- Ru(CH2CHCHCH2)(CO)3* dissociation into Ru(CO)3* and CH2CHCHCH2* on Ru(0001): RPBE//rev-vdW-DF2 forward barrier Ea,fwd, referenced to the adsorbed reactant 0.30 eV, energy of the activated complex relative to the reactant in the gas phase -1.31 eV
- elementary step N2H4(ad) → NH2NH(ad) + H(ad) on acac-modified Rh(111) (ligand density 1.9 nm⁻²), 1.57 nm² cell, acac: acetylacetonate: RPBE//rev-vdW-DF2 (remark: the barrier may be too high, as the path starts above the reactants' lowest state) forward barrier Ea,fwd, referenced to the adsorbed reactant 1.19 eV, reverse activation energy relative to the separately adsorbed products 1.10 eV
- surface reaction CHNH_ads → HCN_ads + H_ads on single-crystal Ir(111): rev-vdW-DF2 (remark: this method missed its lab check) forward barrier Ea,fwd, referenced to the adsorbed reactant 1.34 eV
- HI* → H* + I* on I-precovered Mo(110) (6.2 I atoms/nm²), surface cell area 1.12 nm²: rev-vdW-DF2 (remark: this method missed its lab check on clean surfaces' barriers) forward barrier Ea,fwd, referenced to the adsorbed reactant 0.12 eV, reverse activation energy relative to the separately adsorbed products 2.24 eV
- dissociation of adsorbed SiCl3 into SiCl2* and Cl* on Si-terminated t-MoSi2(112) (tetragonal): optB88-vdW//rev-vdW-DF2 (remark: the same calculation in rev-vdW-DF2 missed its lab check) forward barrier Ea,fwd, referenced to the adsorbed reactant 0.34 eV
- reaction Mo(CH3NCH2)* → Mo* + CH3NCH2* on Mo/N-terminated β-Mo2N(001): r2SCAN+rVV10//rev-vdW-DF2 (remark: the same calculation in rev-vdW-DF2 missed its lab check; the barrier may be too low, as DFT didn't follow the whole path) forward barrier Ea,fwd, referenced to the adsorbed reactant 0.86 eV
- bond-breaking step that turns adsorbed Al(CH2CHCH2)Cl2 into adsorbed Al(CH2CHCH2)Cl plus chlorine adatom on Al/Rh-terminated RhAl(110): r2SCAN+rVV10//rev-vdW-DF2 (remark: the same calculation in rev-vdW-DF2 missed its lab check) forward barrier Ea,fwd, referenced to the adsorbed reactant 0.20 eV, energy of the activated complex relative to the reactant in the gas phase -2.67 eV